formula	system	theory	remark	O 1s binding energy relative to the average for oxygen in the defect-free film [eV]
a-InGaO (In:Ga = 1:1)	O atom (neighbours Ga at 1.86 Å (which has 3 O), Ga at 1.94 Å (5 O), In at 2.07 Å (7 O); 3.32 Å from the defect) at an O vacancy (charge 0; the missing O was bonded to 1 In and 2 Ga; nearest metals Ga at 1.6 Å, In at 1.6 Å, Ga at 2.7 Å, Ga at 3.0 Å and In at 3.2 Å)	LAK ΔSCF on r2SCAN geometries	not checked against measurements; a learned potential made the glass	-0.93